First-principles data

With r2SCAN on r2SCAN+rVV10 geometries, we obtain for a surface N atom (bonded to 2 H and Si, and to Hf of the adsorbate; 0.2 Å above the adsorbate-free surface's top heavy atom) beside the adsorbed product of the step N-H* + HfCp(NMe2)3 → N-Hf(NMe2)3* + CpH on β-Si3N4(0001) surface with 6.0 NH2 and 6.0 NH groups per nm² (coverage 0.67 per nm²) (remark: the product may have lower forms) a net Bader charge of the nitrogen atom in the ground state of -1.62 e and a Bader charge on N in the core-hole state, including the charge of the hole of -1.44 e.
Calculations on a surface N atom (bonded to 4 Al; 0.1 Å below the adsorbate-free surface's top heavy atom; one of 2 alike) beside reacted WF6 (split into F4W (on Al and N) and 2 × F (on Al)) on clean AlN(10-10) (coverage 1.08 per nm²) with r2SCAN on r2SCAN+rVV10 geometries (remark: other products may be lower) yield a net Bader charge of the nitrogen atom in the ground state of -2.39 e and a Bader charge on N in the core-hole state, including the charge of the hole of -1.75 e.